Computed values

PBE0-D3(BJ) run on gas-phase reaction TaCpCl4 → TaCl4 + Cp finished: shortest Ta-C distance to the leaving ligand in the reactant = 2.403 Å, longest Ta-C distance to the leaving ligand in the reactant = 2.422 Å, total Wiberg-Mayer bond order to the leaving ligand = 1.51, Bader charge on the leaving ligand in the reactant = -0.18 e, electronic dissociation energy to unrelaxed fragments = 474 kJ/mol